Calculated properties

compound & space group & case & theory & E$_{surf}$ [J/m2] \\
\hline
Mg$_{2}$GeO$_{4}$ & Pbam & (010) surface, 4.5 Å thin film & rigid-ion Morse (force field) & 1.66 \\